Computed values

orthorhombic In3PAs2 (100) surface in Imm2, No. 44, 4.3 Å thick layer by LDA -> VBM depth below vacuum 5.3 eV
tetragonal IrRh2Zn (100) surface in I4/mmm, No. 139, 7.6 Å thick layer by r²SCAN -> vacuum work function 5.0 eV